DFT results

We ran HSE on wolframite-type indium tantalate and found that its calculated smallest valence-to-conduction band gap at the same k-point is 5.449 eV and its optical transition energy (median) is 9.706 eV.
When FeNiPd₂ (I4/mmm) is calculated with BLYP, the magnetization M is 1.1 μB/atom.
When a 2D sheet of SSeSn₂ is calculated with GGA-PBEsol, the CBM depth below vacuum is 3.4 eV.
We ran r²SCAN on orthorhombic bismuth selenide (Pnma) (+0.75% uniaxial strain along [010]) and found that its largest Se–ligand distance in the first coordination shell is 3.217 Å and its average transverse strain is -0.215 %.